crystal  symmetry  case  method  remark  result
tetragonal SrAl4  I4/mmm  -  DFT (LDA)  doubtful  near-Fermi-level density of states (DOS, window half-width ≈ 0.2 eV) 0.239 states/eV per atom
triclinic In2GaAuO6  P-1  -  r²SCAN0+SOC  -  calculated direct band gap 4.753 eV
MgZr3N  Pmmm  -3.6% biaxial strain in the (100) plane, other dimensions held  PET-OMAD-S (machine-learned potential)  -  strain-induced change in total energy 38.41 meV/atom; average in-plane stress (σxx + σyy)/2 (tensile > 0) -10.16 GPa
Ca2AgZn  P4/mmm  -  DFT-r2SCAN  -  phonon contribution to the basal-plane electrical resistivity at 300 K 12.98 μΩ cm; 300 K lattice-scattering resistivity along c 14.19 μΩ cm; λ 0.402; mean free path of electrons at 300 K 7.832 nm
tetragonal ScGaAl2N4  P-42m  +1.5% equibiaxial strain in (001), other strain components zero  HSE06+BSE  -  n at 589 nm including e–h interaction 2.444
BiTe2  C2/m  -  r²SCAN+D3(BJ)  -  mean atomic volume 35.1 Å3/atom
HfIn2Sn  I-4m2  -  DFT-PBEsol  -  elastic Debye temperature θD 221.8 K
CsLaLuF7  Amm2  -  DD-r²SCANH  -  calculated energy gap 11.49 eV